Calculations on OsAl (space group No. 221) with PBEsol + defect scattering theory (remark: not checked against measurements; spin-orbit coupling would change it; it's magnetic in only some functionals) yield a dilute-limit residual resistivity increase per at.% of excess Os, off-stoichiometry accommodated by Os antisites on the Al sublattice of 6.42 μΩ cm.